HSE06 gives the (100) facet of Sr2CdSb2 (space group Cmc21) (7.1 Å film) a computed electronic band gap of 0.87 eV.
optB86b-vdW gives a (110) film of TiRuRhZn (about 8 Å thick, with Ni for the outermost Rh) a computed electronic band gap of 0.00 eV.